Computed values

rutile SnO2 [P42/mnm], temperature: 600, doping: 20; a relaxation time of 10 fs in r²SCAN with spin-orbit coupling; power factor S²σ at optimal electron doping at 600 K for a relaxation time of 10 fs: 5.4 μW/(cm K²); power factor S²σ at optimal hole doping at 600 K for a relaxation time of 10 fs: 13.4 μW/(cm K²)
trigonal SrBeAsH [P3m1, trigonal], temperature: 600, doping: 20; a relaxation time of 10 fs in r²SCAN with spin-orbit coupling; power factor S²σ at optimal electron doping at 600 K for a relaxation time of 10 fs: 41.3 μW/(cm K²); power factor S²σ at optimal hole doping at 600 K for a relaxation time of 10 fs: 13.7 μW/(cm K²)
triclinic dimercury oxide [P$\bar{1}$, triclinic], temperature: 600, doping: 20; a relaxation time of 10 fs in r²SCAN with spin-orbit coupling; power factor S²σ at optimal electron doping at 600 K for a relaxation time of 10 fs: 11.8 μW/(cm K²); power factor S²σ at optimal hole doping at 600 K for a relaxation time of 10 fs: 76.9 μW/(cm K²)
rhombohedral zinc monouranate [R$\bar{3}$m, rhombohedral], temperature: 600, doping: 20; a relaxation time of 10 fs in r²SCAN with spin-orbit coupling; power factor S²σ at optimal electron doping at 600 K for a relaxation time of 10 fs: 18.8 μW/(cm K²); power factor S²σ at optimal hole doping at 600 K for a relaxation time of 10 fs: 29.5 μW/(cm K²)